Calculated properties

HSE06, as a correction to r2SCAN gives Li4TeO5(001) (I4/m) an IP (HSE06) of 7.11 eV and an E_vac − E_C (HSE06) of 2.49 eV. r2SCAN+rVV10 with HSE06 band edges predicts that bixbyite Lu2O3(110) with a cubic GaSb(110) overlayer has a valence band offset ΔE_v (positive if lower in the substrate) of 2.70 eV and a conduction band offset ΔE_c (positive if lower in the substrate) of -2.41 eV. r2SCAN+rVV10 with HSE06 band edges predicts that rhombohedral RbYS2(10-11) with a wurtzite-stannite Cu2CdSiS4(110) overlayer has a valence band offset ΔE_v (positive if lower in the substrate) of 0.553 eV and a conduction band offset ΔE_c (positive if lower in the substrate) of -0.311 eV. r2SCAN+rVV10 with HSE06 band edges gives orthorhombic RbO(001) with a cubic NaBr(100) overlayer, fit 2 a valence band offset ΔE_v (positive if lower in the substrate) of -4.71 eV and a conduction band offset ΔE_c (positive if lower in the substrate) of -2.87 eV.